First-principles data

hydrogen-passivated germanium (001) 2×1 surface at −3.0% strain parallel to the surface, reaction H* + H* → H2(g) (recombinative desorption; both atoms leave one Ge atom) with both atoms from the first of two neighbouring top atoms that aren't dimerised (GeH-H and GeH-H), 2.41 nm² cell
functional: transition-state theory on HSE06-D3(BJ)//r2SCAN+rVV10
remark: r2SCAN+rVV10 missed its lab check on barriers
log10 of k in 1/s for the activated step at a temperature of 300 °C: -0.9
log10 of k in 1/s for the activated step at a temperature of 400 °C: 1.3
log10 of k in 1/s for the activated step at a temperature of 500 °C: 2.9

pair of neutral Mg and Ba atoms in vacuum, lowest electronic state found, spin-unrestricted
functional: scalar-relativistic ωB97M-V
remark: unlike r2SCAN's
number of excess majority-spin electrons at a distance of 0.8 Å: 2
number of excess majority-spin electrons at a distance of 0.9 Å: 2
number of excess majority-spin electrons at a distance of 1 Å: 2
number of excess majority-spin electrons at a distance of 3 Å: 0.00
number of excess majority-spin electrons at a distance of 3.25 Å: 0.00